With v2-sregTM, we obtain for a neutral Zr-on-Hf antisite in ScHfZr2 in P4/mmm (32-atom cell) a near-Fermi-level density of states (DOS, window half-width ≈ 0.4 eV) of 1.429 states/eV per atom.

Calculations on the (100) surface of MgAg2Cu in I4/mmm (10.0 Å film) with DFT-HSE06 (remark: doubtful: it includes the strain energy of another functional's geometry) yield a specific surface energy of 0.98 J/m².

With DFT-HSE06, we obtain for AlB2As2Sb in P3m1 an isotropic shear modulus μ (Hill approximation) of 74.13 GPa, a VRH-averaged elastic modulus E of 178.1 GPa, a second-order elastic constant C11 of 201.6 GPa, a second-order elastic constant C12 of 43.87 GPa, a second-order elastic constant C13 of 40.56 GPa and a second-order elastic constant C33 of 242.5 GPa.

Calculations on a substitutional In impurity at the Mg site (next to 6 Mg and 8 Y) in GaY4Mg3 in P4/mmm (site fraction 1/12) with r2SCAN+D3(BJ) yield a near-Fermi-level density of states (DOS, window half-width ≈ 0.4 eV) of 0.772 states/eV per atom.

With DFT-r2SCAN, we obtain for a substitutional Au impurity at the Pt site (next to 5 Ag and 3 Pt) in Ag5Pt5Sr2 in Pmmm (site fraction 1/10) a unit cell dimension a of 4.514 Å, a cell parameter along the b axis of 5.535 Å, a cell parameter along the c axis of 9.589 Å, an average nearest-neighbor distance at the 8-coordinate dopant site of 2.793 Å and an atomic volume change ΔΩ/Ω0 of 0.789 %.

With HSE12s, we obtain for the (110) La4Mg3Ge surface in P4/mmm (5.6 Å slab) a theoretical band gap of 0.00 eV.

With DFT-HSE06, we obtain for a substitutional Hf impurity at the Ca site in Ga4Pd2RuCa in R-3m (site fraction 1/4) a substitution energy E_sub of 0.74 eV.

With DFT-r2SCAN, we obtain for the (100) Ir3MoTi4 surface in I4/mmm (10.9 Å slab) an E_vac − EF of 4.59 eV.

Calculations on the (11-20) Cu2NiCo surface in R-3m (7.4 Å slab) with optB88-vdW yield an E_vac − EF of 4.44 eV.

Calculations on a substitutional Mn impurity at the Ge site in Cd2GeAs4 in Pnma (site fraction 1/4) with DFT-r2SCAN (remark: doubtful) yield a substitution energy E_sub of 0.59 eV.

Calculations on an ultrathin sheet of NbAuS3 in P21/m (2 layers thick) with HSE06+D3 yield a cleaving energy of 0.38 J/m².

Calculations on the (010) ordered Hg0.2Zn0.8Te surface in Imm2 (10.9 Å slab) with r2SCAN+rVV10 yield a specific surface energy of 0.43 J/m².

With DFT-r2SCAN, we obtain for a neutral vacancy on the Se sublattice (next to 2 Sn and 1 Ti) in a sheet of SnTiS3Se (cell size N_atoms = 36) (remark: doubtful) a theoretical largest energy gap near the Fermi level of 0.602 eV.

With DFT-r2SCAN, we obtain for a substitutional Sb impurity at the P site (site 3 of 4) in ordered InP0.5As0.5 in P3m1 (site fraction 1/12) a substitution energy E_sub of 0.44 eV.

With PBEsol+D3(BJ), we obtain for the (100) Al4InP2As3 surface in Imm2 (6.0 Å slab) (remark: doubtful: the gap is so narrow that the bands may be crossed or inverted) a theoretical Eg (direct) of 0.498 eV.

With r2SCAN+rVV10, we obtain for the (110) Ni2PdFeMn2 surface in P4mm (3.9 Å slab) an E_vac − EF of 4.50 eV.

With DFT-PBEsol, we obtain for the (010) Al4InAs2Sb3 surface in Cm (6.4 Å slab) a specific surface energy of 0.64 J/m².

With BEEF-vdW, we obtain for Zr3MgN in Pm-3m a near-Fermi-level density of states (DOS, window half-width ≈ 0.4 eV) of 0.594 states/eV per atom.

Calculations on PdRb2O2 in Immm with DFT-PBEsol (remark: without LO-TO splitting) yield a highest Γ-point phonon frequency of 502 1/cm.

Calculations on a substitutional O impurity at the Se site in tetradymite-type Bi2Te2Se (site fraction 1/7) with MACE-MPA-0+D3(BJ) (machine-learned potential) yield a substitution energy E_sub of -0.26 eV.

Calculations on SnHfSi2O8 in Cmmm with DFT (LDA) yield a theoretical largest energy gap near the Fermi level of 2.891 eV and a theoretical electronic gap between occupied and empty levels of 2.891 eV.

With PET-MAD-S 1.6 (machine-learned potential), we obtain for the (11-20) SrCsSbBr6 surface in P312 (15.2 Å slab) a specific surface energy of 0.13 J/m².

Calculations on a neutral Se vacancy (site 3 of 4) in CuIn5Se8 in C2 (28-atom cell, from the pure elements) with MACE-MPA-0 (machine-learned potential) yield a formation energy of 1.61 eV.

With r2SCAN+SOC, we obtain for the (110) surface of Pb2CdSSe2 in I4mm (11.9 Å film) (remark: doubtful: it includes the strain energy of another functional's geometry) a specific surface energy of 0.16 J/m².

Calculations on a neutral vacancy on the Sn sublattice (next to 2 Se and 1 Te) in Sn3Ge5Se5Te3 in Pm (32-site supercell, all Δμ = 0 relative to the elemental phases) with r2SCAN+rVV10 yield a formation energy of 1.66 eV.

With PBEsol+DMFT, we obtain for Ba2RuIrGa6 in Fm-3m a maximum PM-phase persistent d-shell moment of 0.058 μ_B and a maximum short-time (τ = 0) d-shell moment of 1.428 μ_B.

Calculations on the (001) surface of ScNb2O6 in P21/c (11.3 Å film) with DFT-r2SCAN yield a theoretical Eg (direct) of 0.930 eV.

Calculations on the (001) SnCdGe2O6 surface in C2/c (7.9 Å slab) with DFT-PBEsol yield an average nearest-neighbor distance of 1.817 Å, a z_max − z_min of the slab's atomic positions of 6.517 Å and a minimum interatomic distance of 1.679 Å.

Calculations on rock-salt magnesium selenide with vdW-DF-cx (remark: doubtful) yield a me* of 0.29 m_0.

With PET-OMat-S (machine-learned potential), we obtain for ordered In3Se0.25S0.75 in R-3m a mixing energy relative to In3Se and In3S in the R-3m structure of 3.581 meV/atom.

With HSE12, we obtain for a (110) film of Ca2PdAu (about 10 Å thick) a near-Fermi-level density of states (DOS, window half-width ≈ 0.2 eV) of 0.306 states/eV per atom.

With r2SCAN+SOC, we obtain for V2Hf2C3N in C2/m a near-Fermi-level density of states (DOS, window half-width ≈ 0.4 eV) of 0.357 states/eV per atom.